Calculated properties

| Formula | Theory | Remark | ΔrH(298 K) [kJ/mol] |
|---|---|---|---|
| exchange reaction MoF6(g) + Si2H6(g) → MoHF5(g) + SiH3SiH2F(g) | PBE0-D3(BJ)//ωB97X-D3(BJ) | not checked against measurements | 4.2 |